DFT results

With MACE-MPA-0 (machine-learned potential), we obtain for Y4AsBiSb2 (Cmmm, no. 65) (-3.6% biaxial strain parallel to (001), zero out-of-plane strain) a min. optical phonon freq. at Γ (imag. as negative) of 52.67 cm⁻¹.

With MACE-MPA-0 (machine-learned potential), we obtain for Ta2HfC3 (Immm) a min. optical phonon freq. at Γ (imag. as negative) of 109.9 cm⁻¹.

Calculations on monoclinic Cu2GeS3 (Cc, no. 9) (under biaxial strain of -1.5% in the (001) plane) with DFT (PBEsol) yield a min. optical phonon freq. at Γ (imag. as negative) of 66.73 cm⁻¹.

Calculations on 2H-WSe2 (strained +1.5% in shear between [11-20] and [0001]) with GFN1-xTB (tight binding) (remark: doubtful: it relaxed to a cell whose proportions differ from the given one's by over 8%) yield a min. optical phonon freq. at Γ (imag. as negative) of 22.78 cm⁻¹.